Computed values

Task: estimate the HSE result for Mg3ZrAg4 in P4/mmm.
Answer: volume 19.0 Å³/atom

Q: What does HSE give for Ta2NbW3 in P4/mmm?
A: The volume is 16.7 Å³/atom.